Crystal & Case & Theory & Remark & Lasting change in total energy on going from the undisturbed target and free incident particle to the relaxed target plus any departed particles at rest [eV] \\
\hline
clean (100) surface of TiN & one impact of a neutral 50 eV Ar atom, normal incidence, impact line 1.08 Å from a top N atom and 1.12 Å from a Ti atom 0.2 Å below the top, slab at 0 K & r2SCAN & not checked against measurements; one trajectory, not a mean & 4.74 \\
adsorbate-free amorphous InGaZnO4 & one impact of a neutral 15 eV Ar atom, θ = 0°, aim point 0.1 Å from the topmost In atom, impact parameters 1.69 Å to O at the top and 0.10 Å to In at 1.2 Å below the top, T = 0 K & r2SCAN & not checked against measurements; one trajectory, not a mean; a learned potential made the glass & 0.81 \\